According to HSE06, YAgO$_2$ in P6$_3$/mmc has a theoretical energy gap of 3.9 eV.
At the r2SCANh level, Al$_8$C$_3$N$_4$ in Cm shows a formation energy per atom of -0.9 eV/atom.
According to LDA, Rb2Te3 in Immm has a formation energy per atom of -0.7 eV/atom.
At the G0W0 with spin-orbit coupling level, Ag$_{15}$Hg(AsO$_4$)(SO$_4$)$_3$Te$_4$ in R3 shows a theoretical energy gap of 1.2 eV.
According to r2SCAN, NaMn$_3$Ir$_2$As in P4/nmm has a total magnetic moment per atom of 0.0 Bohr magnetons per atom.
According to PBEsol, Hf15Ge16 in Cm has a density ρ of 11.27 g/cc, a formation energy with respect to competing phases of 47 meV atom⁻¹ and a total density of states (TDOS) at E$_F$ of 0.35 per eV per atom.
According to r2SCAN, VCoGe in F$\bar{4}$3m has a density ρ of 7.41 g/cc and a cohesive energy (E$_{coh}$) of 4.80 eV/atom.
At the r2SCAN+U level, Ni$_2$MoO$_6$ in P4$_2$/mnm shows a theoretical energy gap of 0.8 eV.
At the r2SCAN+rVV10 level, BaCa2Pb4S7 in C2/m shows a formation energy per atom of -1.4 eV/atom.
At the r2SCAN+U level, MgNbWO6 in P21212 shows a compression modulus of 160 GPa.
According to G0W0 from r2SCAN (with r2SCAN's spin-orbit coupling added), Tl2SiO5 in C2/c has a theoretical spin-orbit-corrected G0W0 minimum direct gap of 1.76 eV and a theoretical difference between the direct and fundamental band gaps (G0W0+SOC) of 0.04 eV.
At the r2SCAN level, Al$_8$OsW$_{11}$O$_{48}$ in P1 shows an average volume per atom of 15 Å³ per atom.
According to PBEsol, V$_{20}$PTe$_{15}$ in Pm has a density ρ of 7.11 g/cc, a formation energy with respect to competing phases of 38 meV atom⁻¹ and a total density of states (TDOS) at E$_F$ of 0.49 per eV per atom.
According to r2SCAN, RhAl (rhodium aluminide) in P2$_1$3 has a total magnetic moment per atom of 0.0 Bohr magnetons per atom.
At the r2SCAN level, Ni$_3$In$_2$Bi in P6/mmm shows a shear modulus of 39 GPa and a Young's modulus of 105 GPa.
According to r2SCAN+rVV10, Rb2PdAu2 in Cmce has a density ρ of 8.11 g/cc, a formation energy with respect to competing phases of -25 meV atom⁻¹, a cohesive energy (E$_{coh}$) of 2.98 eV/atom and a total density of states (TDOS) at E$_F$ of 0.23 per eV per atom.
At the r2SCAN level, Cd4BeS5 in I-4 shows a shear modulus of 23 GPa and a Young's modulus of 62 GPa.
According to r2SCAN, Cu at infinite dilution in Y$_2$UN$_3$ in Immm has an E$_{sol}$(Cu) of 2.46 eV, a Cu solution enthalpy at saturation of 2.46 eV, a volume change per Cu solute atom of -1.8 Å³ and an enthalpy of solution at saturation relative to that from the pure element of 0.00 eV.
According to r2SCAN+rVV10, Zn$_2$In$_2$Te$_5$ in C2 has a total magnetic moment per atom of 0.0 Bohr magnetons per atom.
According to r2SCAN+rVV10, BiScO4 in P-1 has a density ρ of 6.95 g/cc, a formation energy with respect to competing phases of 24 meV atom⁻¹ and a cohesive energy (E$_{coh}$) of 5.23 eV/atom.
At the r2SCAN+rVV10 level, CsAs$_3$O$_6$ in P$\bar{1}$ shows an electron self-trapping energy of 1.09 eV, a depth of the electron polaron state below the conduction band minimum of 3.19 eV and an energy gain from electron self-localization on a metal or metalloid atom of 1.09 eV.
According to the study of a defect (r2SCAN+rVV10, against HSE06's band edges), the $\mathrm{H_{i}}$ defect in ordered BSe$_{0.5}$S$_{0.5}$ in P2/m has an energy of formation of the defect with the Fermi energy at the gap centre, in the growth limit that favours it of 2.76 eV.
According to r2SCAN, LiSb(PO$_4$)$_2$ in C2/m has a density ρ of 3.50 g/cc and a cohesive energy (E$_{coh}$) of 4.93 eV/atom.
At the vdW-DF3-opt2 level, LiNH$_2$ (lithium amide) in P$\bar{4}$2$_1$m shows an energy per unit area required to peel a layer from the bulk of 19.1 meV/Å².